Compound	Space group	Case	Theory	Calculated smallest direct gap [eV]
MgCdSe2	P3m1	on the lattice of MgZnSe2	HSE06@PBE	2.670